{"compound": "Pb2SrCaTe4", "space_group": "P2/m", "method": "DFT (r2SCAN)", "cell volume per atom [Å^3/atom]": 35.3}
{"compound": "orthorhombic CaGaNO", "space_group": "Pca21, orthorhombic", "method": "SevenNet-l3i5 (machine-learned potential)", "cell volume per atom [Å^3/atom]": 14.3}
{"compound": "SrSnHf2O6", "space_group": "R3", "method": "hybrid DFT (HSE06)", "cell volume per atom [Å^3/atom]": 15.9}
{"compound": "monoclinic InGaAl4Se6", "space_group": "Cm, monoclinic", "method": "rev-vdW-DF2", "cell volume per atom [Å^3/atom]": 26.0}